DFT results

When an K atom inserted into amorphous Ta$_3$N$_5$ (charge state +1, averaged over the lowest-energy site in each cell) is calculated with r²SCAN (remark: this method missed its lab check; a learned potential made the glass), the distance from K to its nearest atom is 2.50 Å.